Computed values

At the r²SCAN level, the (0001) surface of NiGeO$_3$ (space group R-3, #148) shows an ionization potential of 5.34 eV. At the r2SCAN+rVV10 level, the (001) surface of NdKGeS$_4$ (space group P2$_1$, #4) (remark: 4f levels left out) shows an ionization potential of 4.52 eV. At the r²SCAN level, the (101) surface of Ba3GeO5 (space group I4/mcm) shows an ionization potential of 4.32 eV. According to r²SCAN, the (110) surface of ZnO (space group F-43m, #216) has an ionization potential of 6.08 eV. When ZnO (P63mc) is measured, the ionisation energy is 7.4 eV. At the r2SCAN+rVV10 level, the (210) surface of ordered Mg$_{0.2}$Zn$_{0.8}$Se (space group I-4, #82) shows an ionization potential of 6.07 eV. At the r²SCAN level, the (001) surface of MgBi$_2$O$_4$ (space group C2/m, #12) shows an ionization potential of 5.60 eV. According to r2SCAN+rVV10, the (110) surface of PbIn$_2$Se (space group I-42d, #122) has an ionization potential of 4.40 eV. At the r²SCAN level, the (010) surface of GaCsS$_2$-mC16 shows an ionization potential of 4.92 eV.